Ti8Nb3SbO26 (P1, triclinic)
functional: r²SCAN
B0: 152 GPa

RbBa4Nb11O22 (P4/mmm)
functional: r²SCAN
volume per atom: 14.2 A^3/atom

Ba6Ti3Te2O18 (Cm)
functional: HSE
calculated band-gap energy: 3.76 eV

GeSi3 (I-42d)
functional: the study of doping limits (r2SCAN+rVV10, against HSE06's band edges)
E_pin(p-type) − E_VBM: -1.45 eV
n-type Fermi-level limit below EC: -1.02 eV

ScW2N4 (Pnnm, orthorhombic), V(N)^0, nitrogen chemical potential at its upper limit
functional: r²SCAN
energy of formation: 1.53 eV

CoGeO4 (P-421m, tetragonal)
functional: r²SCAN
remark: the magnetic order is undecided
maximum magnetic moment on an individual atom: 0.64 μ_B
μ_0M_s: 0.22 T
magnitude of the spin polarization at the Fermi level: 100 %
E(lowest non-FM order) − E(FM): 2.4 meV per magnetic atom

WTeO6 (R-3)
functional: r2SCAN+U
crystallographic density Dx: 6.96 g cm⁻³
decomposition energy (negative if stable): 19 meV per atom

Tl2Al2W3MoO16 (P3m1, trigonal)
functional: r2SCAN+rVV10
crystallographic density Dx: 5.87 g cm⁻³
decomposition energy (negative if stable): 37 meV per atom
cohesive energy: 6.04 eV atom⁻¹

MgPtGa (F-43m)
functional: r²SCAN
B0: 103 GPa

CaGe2O5 (Pbam)
functional: HSE
calculated band-gap energy: 4.88 eV

Cs6Cu12ScTi2Mo2ReTe8Se12S4 (C2, monoclinic)
functional: r²SCAN
shear elastic modulus: 12 GPa
Young's modulus of elasticity: 29 GPa

Co3Pt5 (Cmmm), neutral Pt vacancy
functional: r²SCAN
total magnetic moment change ΔM upon vacancy formation: -0.69 μ_B